Calculated properties

When antiperovskite Ba3SnO [Pm-3m] (+3% biaxial strain in the (001) plane) is calculated with PET-MAD-S 1.6 (machine-learned potential), the strain energy is 13.92 meV per atom and the direction-averaged in-plane stress σ<sub>ip</sub> (positive for tension) is 2.159 GPa.
When C<sub>26</sub>H<sub>17</sub>I<sub>2</sub>NO<sub>4</sub> [#2] is calculated with rVV10, the volumetric mass density is 1.928 g/cc, the mean NN distance is 1.209 angstrom, the unit cell dimension a is 9.411 angstrom, the b-axis length is 9.905 angstrom, the c-axis length is 13.11 angstrom and the mean distance between the I site and its first-shell neighbors is 2.120 angstrom.
When Ba<sub>4</sub>PtTeI<sub>2</sub> [#10] is calculated with r2SCAN, the DOS within ~0.2 eV of E<sub>F</sub> is 0.639 states/eV per atom.
When SrSb2O4 [R-3m] is calculated with PBEsol, the calculated minimum direct band gap is 2.364 eV.